Computed values

Experiment gives Si (phase not stated) a smallest direct gap of 3.4 eV (4.2 K, at the Γ point). Within QSGW, hexagonal diamond silicon is found to have a calculated smallest direct gap of 1.843 eV.